Computed values

## Al-site Cl at the [1-10] symmetric tilt Σ3 (112) grain boundary in CsCl-type IrAl, substituted for the most compressed Al atom, one solute atom per 0.88 nm² of grain boundary
DFT (r2SCAN) results
remark: not checked against measurements
solute binding energy relative to a substitutional site in bulk IrAl, negative if bound: -0.23 eV